Simulation summary

compound	symmetry	system	theory	remark	result
As2 O6 Sr1	#162	-	LDA	without LO-TO splitting	highest zone-center phonon frequency 743 cm⁻¹
ZrN	Fm-3m	on the lattice of TiN	LDA+SOC	-	density of states within about 0.2 eV of the Fermi level 0.256 states/eV per atom; mean Fermi velocity 12.30 10⁵ m/s